First-principles data

At the r2SCAN meta-GGA level, ZrSrGeO5 (C2/c) shows a D_calc of 4.87 g/cc, a decomposition energy (negative if stable) of -6 meV per atom and a cohesive energy of 6.18 eV atom⁻¹.

At the r2SCAN meta-GGA level, the (10-1) surface of Hf5NbC6 (C2/m) shows a work function of 3.76 eV.